ordered FeSi$_{0.25}$Ge$_{0.75}$ in Im-3m, #229 by rMS-RPBEl → density of states within about 0.4 eV of the Fermi level 0.327 states/eV per atom, energy of mixing from FeSi and FeGe in the Pm-3m structure 28.69 meV/atom
YRu$_{2}$Ge$_{2}$ in I4/mmm, #139, silicon-on-germanium substitution (Si$_\text{Ge}$), 1 in 10 by DFT-r2SCAN → density of states within about 0.4 eV of the Fermi level 0.482 states/eV per atom
C15 ScIr2 in Fd-3m by vdW-DF → density of states within about 0.4 eV of the Fermi level 0.775 states/eV per atom
Nb$_{2}$AlC MAX phase in P6$_{3}$/mmc, #194, rhenium-on-aluminum substitution (Re$_\text{Al}$), 1 in 8 by DFT-HSE06 → density of states within about 0.4 eV of the Fermi level 0.346 states/eV per atom
Ba$_{2}$CaPt$_{7}$B$_{2}$ in C2/m, #12, neutral boron vacancy (V$_\text{B}$), 36-atom cell by r²SCAN+SOC → density of states within about 0.4 eV of the Fermi level 0.314 states/eV per atom
BaPd$_{2}$Al$_{3}$ in P6/mmm, #191, silver-on-palladium substitution (Ag$_\text{Pd}$), 1 in 12 by r²SCAN+rVV10 → density of states within about 0.4 eV of the Fermi level 0.567 states/eV per atom
Cu$_{2}$C$_{3}$S$_{3}$ in P-1, #2, beryllium-on-sulfur substitution (Be$_\text{S}$) (site 1 of 3), 1 in 12 by N12 → density of states within about 0.4 eV of the Fermi level 0.188 states/eV per atom
Nb$_{3}$Au in Pm-3n, #223, iridium-on-niobium substitution (Ir$_\text{Nb}$), 1 in 24 by SCAN+rVV10 → density of states within about 0.4 eV of the Fermi level 1.051 states/eV per atom
LaAg$_{2}$Sn$_{2}$ in P4/nmm, #129, indium-on-tin substitution (In$_\text{Sn}$) (4-fold site), 25% In by vdW-DF-cx → density of states within about 0.4 eV of the Fermi level 0.399 states/eV per atom
SrIr$_{2}$As$_{2}$ in I4/mmm, #139, silicon-on-arsenic substitution (Si$_\text{As}$), 1 in 10 by BEEF-vdW → density of states within about 0.4 eV of the Fermi level 0.447 states/eV per atom
ordered CaMg$_{1.5}$Zn$_{0.5}$ in P6$_{3}$/mmc, #194, neutral magnesium vacancy (V$_\text{Mg}$), 36-atom cell by DFT-PBEsol → density of states within about 0.4 eV of the Fermi level 0.613 states/eV per atom
NbCo4Cu in F-43m by r²SCAN+rVV10 → density of states within about 0.4 eV of the Fermi level 0.965 states/eV per atom, spin polarisation near the Fermi level -48.67 %, largest spin moment on one atom 1.661 μB
HfRh6Sb in P4/mmm, Ag substituting for Rh (site 2 of 2), 1 in 24 by r²SCAN+SOC → density of states within about 0.4 eV of the Fermi level 0.706 states/eV per atom
YZr$_{5}$Zn$_{6}$ in Immm, #71, neutral antisite zinc on the zirconium sublattice (Zn$_\text{Zr}$) (site 2 of 3), 24-atom cell by DFT-r2SCAN → density of states within about 0.4 eV of the Fermi level 0.601 states/eV per atom
HfTa$_{2}$C$_{2}$ in Immm, #71, neutral tantalum vacancy (V$_\text{Ta}$), 35-atom cell by DFT-r2SCAN → density of states within about 0.4 eV of the Fermi level 0.327 states/eV per atom
MgZnRhO$_{4}$ in Imma, #74 by optB86b-vdW → density of states within about 0.4 eV of the Fermi level 0.552 states/eV per atom, spin polarisation near the Fermi level -24.92 %, largest spin moment on one atom 0.429 μB
Au$_{3}$In$_{4}$Sb$_{2}$ in P3m1, #156, neutral interstitial indium (In$_\text{i}$), 36-atom cell by BEEF-vdW → density of states within about 0.4 eV of the Fermi level 0.348 states/eV per atom
In$_{5}$Sn$_{2}$Bi$_{4}$ in P2/m, #10 by PBEsol+D3(BJ) → density of states within about 0.4 eV of the Fermi level 0.501 states/eV per atom
Ag$_{5}$Ge$_{2}$O$_{6}$ in P-31m, #162, neutral silver vacancy (V$_\text{Ag}$) (10-fold site), 39-atom cell by r²SCAN+D3(BJ)-ATM → density of states within about 0.4 eV of the Fermi level 0.124 states/eV per atom
inverse perovskite Yb$_{3}$SnO, antimony-on-tin substitution (Sb$_\text{Sn}$), 1 in 8 by BEEF-vdW (remark: doubtful) → density of states within about 0.4 eV of the Fermi level 0.079 states/eV per atom
C11b Cr$_{2}$Al, beryllium-on-aluminum substitution (Be$_\text{Al}$), 20% Be by DFT-PBEsol → density of states within about 0.4 eV of the Fermi level 0.776 states/eV per atom
Zr$_{4}$FeCo in I422, #97 by r²SCAN+SOC → density of states within about 0.4 eV of the Fermi level 0.937 states/eV per atom
RuAgCuO4 in Imma by SCAN+rVV10 → density of states within about 0.4 eV of the Fermi level 0.240 states/eV per atom, spin polarisation near the Fermi level -9.54 %, largest spin moment on one atom 1.835 μB
Fe2Ni7 in P-31m, Pd substituting for Ni (next to 6 Fe and 6 Ni), 1 in 21 by BEEF-vdW → density of states within about 0.4 eV of the Fermi level 1.086 states/eV per atom, spin polarisation near the Fermi level -64.23 %, net spin moment of the cell 29.04 μB, largest spin moment on one atom 2.700 μB